First-principles data

Calculations on intermetallic RhCu in No. 65 (at 3 GPa) with PBEsol yield a computed energy band gap of 0.0 eV.

Calculations on AgBiSeTe in No. 160 (under biaxial strain of +2.4% in the (11-20) plane, other dimensions fixed) with HSE06@PBE yield a computed minimum vertical band gap of 1.557 eV.

With r2SCAN, we obtain for a sheet of ZrTiSnSe6 a computed energy band gap of 0.5 eV.

Calculations on FeB-type TiSi in Pnma with r2SCAN yield a ΘD (elastic) of 671.1 K.